Calculated properties

Calculations on the (010) face of CdPt3 (space group Cmmm) (top layer half a layer of Pt, then PtCd) with r2SCAN yield a work function of 5.02 eV. Calculations on the (110) face of B7Fe2 (space group Pbam) (top layer FeB3, then Fe2B2) with r2SCAN yield a work function of 4.74 eV. With r2SCAN, we obtain for the (001) face of InOSc2Y (space group P4/mmm) (top layer YIn, then Sc2O) a work function of 2.99 eV. Calculations on the (100) surface of CuIr2O6 (space group P42/mnm) (ending in 2 O (out of 3 O) over O (out of 3 O) and CuIr2) with r2SCAN yield a work function of 6.76 eV.